DFT results

According to HSE, the nitrogen-boron pair (N_O–B_Mg) in MgO (charge +1, spin 1/2, about Cs symmetry, nucleus: Mg with 5 O at 2.04 to 2.13 Å and 1 N at 2.25 Å, 2.25 Å from the atom with the most spin, mean of 2 alike) (remark: this charge is never the stable one; the isotropic part lacks core polarization) has a principal ²⁵Mg hyperfine value (smallest in size) of 0.40 MHz, a principal ²⁵Mg hyperfine value (middle in size) of 2.37 MHz and a principal ²⁵Mg hyperfine value (largest in size) of 2.40 MHz.